Zn3CdLa (Cmcm)
functional: DFT-r2SCAN
formation energy from the elements: -0.35 eV atom⁻¹

AuCuGd (Pnma)
functional: DFT-r2SCAN
formation energy from the elements: -0.57 eV atom⁻¹

CuNaS (P4/nmm), no spin
functional: DFT-r2SCAN
crystallographic density Dx: 3.96 g cm⁻³
energy of cohesion: 3.40 eV atom⁻¹

In8PtCe2 (P4/mmm)
functional: DFT-r2SCAN
magnetic moment per atom: 0.00 μB per atom

Ir4TeS5 (P2_12_12)
functional: r2SCAN+D4
magnetic moment per atom: 0.00 μB per atom

InFe3Te3 (C2/m)
functional: DFT-r2SCAN
crystallographic density Dx: 6.69 g cm⁻³
ΔE vs. competing phases: 110 meV per atom
energy of cohesion: 3.43 eV atom⁻¹
DOS(EF): 0.28 per eV per atom

orthorhombic PdSe2
functional: r2SCAN+rVV10
calculated offset of the lowest direct gap above the band gap Eg in a free-standing single layer: 0.09 eV
ionisation energy of a free-standing layer: 5.61 eV
vacuum level difference across the freestanding monolayer: 0.00 eV
calculated bulk-to-monolayer band-gap widening: 1.61 eV
net sheet magnetisation of a free-standing layer: 0 μB per nm²

ReNiCl6 (Fdd2)
functional: r2SCAN+rVV10
formation energy from the elements: -1.01 eV atom⁻¹

Fe(OH)Cl2·H2O (P2_1)
functional: r2SCAN+rVV10
magnetic moment per atom: 0.00 μB per atom

DyVO4 (I41/amd)
functional: DFT-PBE
remark: 4f moments left out
magnetic moment per atom: 0.00 μB per atom

KCl3 (Pccm)
functional: DFT-r2SCAN
formation energy from the elements: -1.17 eV atom⁻¹

MnLu2Se4 spinel
functional: DFT-r2SCAN
formation energy from the elements: -1.76 eV atom⁻¹

Zn2BaP2 (P-3m1)
functional: DFT-PBE
calculated minimum vertical gap between the valence and conduction bands: 0.73 eV

Cs2TeO3 (P321)
functional: r2SCAN+rVV10
crystallographic density Dx: 4.76 g cm⁻³
ΔE vs. competing phases: -124 meV per atom
energy of cohesion: 3.77 eV atom⁻¹

FeHfH6 (F-43m)
functional: DFT-r2SCAN
calculated minimum vertical gap between the valence and conduction bands: 2.46 eV

TcReMg2O6 (R3)
functional: DFT-r2SCAN
calculated band gap Eg: 1.00 eV